- transition state in the aqueous cleavage of the In-O bond of In(OH)F(H2O)-OIn(OH)2(H2O) (a cluster model of In2O3) by OH⁻, 3 further explicit waters, etchant at 1 mol/L, hydrolysis; at this point: In-O breaks: ωB97M-V/SMD//B3LYP-D4 Wiberg bond index of the In–O bond to the leaving group 0.08, net atomic charge of the indium centre from intrinsic atomic orbitals 1.60 e, IAO charge on the leaving O -0.91 e